Compound & Symmetry & Case & Method & Remark & Result \\
\hline
α-quartz SiO2 & P3221 & C on Si's site next to F on O's site, net spin 0 μB at charge +1 and 1 μB at charge 0, in a metastable form at charge +1 & DD-r2SCAN & it has rearranged away from the named sites; such barriers missed their lab check, and real ones can be far lower & classical barrier to hole trapping by the defect in charge state 0, from configuration-coordinate curves 1.82 eV; Marcus barrier for hole capture in charge state 0 1.67 eV \\
ZrSiO$_4$ glass & - & one H2 molecule, at one cell's bottleneck, in a ring of 2 Zr, 3 Si and 5 O atoms, centred 1.96 Å from the nearest atom of the undisturbed glass, closest contact H to O 2.12 Å, at the transition state & r2SCAN+rVV10 & a learned potential made the glass & highest harmonic normal-mode frequency of the gas species with the glass network fixed 4300 1/cm; rigid-host harmonic frequency ω of guest mode 2 (in descending order of frequency) 960 1/cm; 3rd highest harmonic frequency from the guest-only partial Hessian 760 1/cm; harmonic vibrational frequency of the guest's 4th highest mode with the glass atoms frozen 670 1/cm; harmonic vibrational frequency of the guest's 5th highest mode with the glass atoms frozen 580 1/cm \\
Ge4SeS3 & P-1 & interstitial C, an ordered alloy & HSE & a lower state may be missing; a further charge may be stable; this method missed its lab check & most positive stable charge state 2 e; lowest thermodynamically stable charge state -2 e \\
amorphous In-Zn oxide (In:Zn = 2:1) & - & O atom (neighbours Zn at 2.16 Å (which has 5 O), In at 2.27 Å (6 O), In at 2.28 Å (5 O), In at 2.28 Å (5 O), In at 2.34 Å (5 O); 2.38 Å from the defect) at an O vacancy holding one H (charge +1; as H on metal; the missing O was bonded to 3 In; nearest metals In at 2.0 Å, In at 2.3 Å, In at 2.4 Å, In at 3.1 Å and In at 3.2 Å) & r²SCAN & such values missed their lab check; a learned potential made the glass; the structure isn't a minimum in HSE06; the sign means little, as η is near 1 & ¹⁷O C_Q 1.79 MHz; asymmetry η$_Q$ of the quadrupole coupling tensor 0.96 \\
monoclinic HfO2 & P21/c & Ca on Hf's site next to W on Hf's site, charge +1, spin 1/2, about C1 symmetry, nucleus: O with 3 Hf at 2.04 to 2.16 Å, 2.61 Å from the atom with the most spin & PBEsol on HSE06 geometries & this charge is never the stable one & ¹⁷O A$_{iso}$ -9.34 MHz; anisotropic part b of the ¹⁷O hyperfine interaction (A∥ = a$_{iso}$ + 2b) -21.4 MHz; C$_Q$(¹⁷O) -2.11 MHz; Voronoi spin population of the atom 0.137 electrons \\
sapphire (Al$_2$O$_3$) & - & yttrium–vacancy defect pair (YAl–VAl), charge 0, spin 1/2, about C1 symmetry, nucleus: Al with 6 O at 1.86 to 1.97 Å, part of the defect, 3.64 Å from the atom with the most spin & r2SCAN on HSE06 geometries & a lower, rearranged state exists; the isotropic part lacks core polarization & ²⁷Al Fermi contact coupling A$_{iso}$ -0.86 MHz; ²⁷Al anisotropic hyperfine constant b (A∥ = a + 2b) 0.34 MHz \\
GaSb (110) surface, otherwise clean & - & reaction PH3(g) + Cl* → PH2* + HCl(g) (exchange with a surface group; the molecule's H atom bonds to the surface group's Cl atom, and the rest of the molecule stays on the surface) at a surface Ga atom, a neighbouring Sb bears H, 1.58 nm² cell & transition-state theory on ωB97M-V//r2SCAN+rVV10 & not checked against measurements; the products lie above the transition state; the saddle may be that of another motion & log10(rate/s⁻¹) per free site from the gas at 1 Torr, 400 °C 1.3; log10(rate/s⁻¹) per free site from the gas at 1 Torr, 550 °C 1.7; log10(rate/s⁻¹) per free site from the gas at 1 Torr, 700 °C 2.0; common logarithm of the rate constant in s⁻¹ for the adsorbed reactant to cross the barrier at 400 °C 4.9; common logarithm of the rate constant in s⁻¹ for the adsorbed reactant to cross the barrier at 550 °C 6.5; common logarithm of the rate constant in s⁻¹ for the adsorbed reactant to cross the barrier at 700 °C 7.5 \\
OH-terminated a-InGaZnO$_4$, reconstructed, then dosed with HCl at 6.9 nm⁻² & - & recoil ejection of ZnCl2 from the surface, kick along the outward normal to the group ZnCl2 as a whole, which has 2 Zn-Cl bonds to the surface and whose Zn lies 2.13 Å below the highest atom, 1.16 nm² cell at 0 K, one trajectory after a recoil of 2.843 eV & r2SCAN molecular dynamics & may be off, as the trajectory didn't conserve energy well; a learned potential made the glass & magnetic moment summed over the atomic spheres of the ZnCl$_2$ at 26.8 fs 0.00 μB; magnetic moment summed over the atomic spheres of the ZnCl$_2$ at 55.3 fs 0.00 μB; magnetic moment summed over the atomic spheres of the ZnCl$_2$ at 92.8 fs 0.00 μB; magnetic moment summed over the atomic spheres of the ZnCl$_2$ at 140.8 fs 0.00 μB; magnetic moment summed over the atomic spheres of the ZnCl$_2$ at 202.3 fs 0.00 μB; magnetic moment summed over the atomic spheres of the ZnCl$_2$ at 271.3 fs 0.00 μB \\